First-principles data

Q: What does DFT-r2SCAN give for the Mg-Ni-In compound Mg2Ni2In3 (space group No. 12)?
A: The average net Bader charge per Mg atom is 1.53 e, the average net Bader charge per Ni atom is -1.17 e and the average net Bader charge per In atom is -0.24 e.

Q: What does DFT-r2SCAN give for YCu4P3 (space group P4/nmm)?
A: The average net Bader charge per Y atom is 1.76 e, the average net Bader charge per Cu atom is 0.20 e and the average net Bader charge per P atom is -0.86 e.

Task: estimate the r²SCAN+rVV10 result for La5Zr2S12 (space group C2/m).
Answer: average net Bader charge per La atom 1.96 e, average net Bader charge per Zr atom 2.20 e and average net Bader charge per S atom -1.19 e

Q: What does DFT-r2SCAN give for the magnesium nickel boride Mg2Ni6B (space group No. 225)?
A: The average net Bader charge per Mg atom is 1.60 e, the average net Bader charge per Ni atom is -0.48 e and the average net Bader charge per B atom is -0.32 e.

Task: estimate the DFT-r2SCAN result for the barium indium tungsten oxide Ba3In2WO9 (space group No. 71).
Answer: average net Bader charge per Ba atom 1.60 e, average net Bader charge per In atom 1.97 e, average net Bader charge per W atom 3.12 e and average net Bader charge per O atom -1.32 e

Task: estimate the r²SCAN+U result for CaMn(SO4)2 (space group P-3m1).
Answer: average net Bader charge per Ca atom 1.71 e, average net Bader charge per Mn atom 1.67 e, average net Bader charge per S atom 4.11 e and average net Bader charge per O atom -1.45 e

Task: estimate the DFT-r2SCAN result for the yttrium copper germanide Y2CuGe (space group No. 11).
Answer: average net Bader charge per Y atom 1.54 e, average net Bader charge per Cu atom -1.25 e and average net Bader charge per Ge atom -1.84 e

Q: What does DFT-r2SCAN give for CaNiAsN (space group P4/nmm)?
A: The average net Bader charge per Ca atom is 1.50 e, the average net Bader charge per Ni atom is 0.03 e, the average net Bader charge per As atom is 0.15 e and the average net Bader charge per N atom is -1.68 e.

Q: What does r²SCAN+rVV10 give for TiRbSeS2 (space group No. 2)?
A: The average net Bader charge per Rb atom is 0.82 e, the average net Bader charge per Ti atom is 1.81 e, the average net Bader charge per Se atom is -0.58 e and the average net Bader charge per S atom is -1.03 e.

Task: estimate the DFT-r2SCAN result for the zirconium niobium boride ZrNb2B4 (space group No. 71).
Answer: average net Bader charge per Zr atom 1.68 e, average net Bader charge per Nb atom 1.09 e and average net Bader charge per B atom -0.97 e

Task: estimate the DFT-r2SCAN result for the lanthanum vanadium iridium silicide La2VIr4Si3 (space group No. 115).
Answer: average net Bader charge per La atom 1.58 e, average net Bader charge per V atom 1.09 e, average net Bader charge per Ir atom -1.62 e and average net Bader charge per Si atom 0.75 e

Task: estimate the r²SCAN+rVV10 result for Bi4MnSe7 (space group C2/m).
Answer: average net Bader charge per Bi atom 1.15 e, average net Bader charge per Mn atom 1.18 e and average net Bader charge per Se atom -0.83 e